DFT results

According to r²SCAN+rVV10, the (110) face of tetragonal Al2SbBi (space group I-42d) (4.4 Å slab) has a calculated lowest direct band-gap energy E_dir of 1.767 eV. At the r²SCAN level, a W_Zr center (15-fold site) in orthorhombic AlZr3N (space group Cmcm) (1 in every 18 substituted) shows a unit cell dimension a of 3.348 Å, a unit cell dimension b of 11.44 Å, a lattice parameter c of 8.962 Å, a ⟨d⟩ from the doped site to its 2 NNs of 2.192 Å and a relative change in volume per atom of -1.904 %.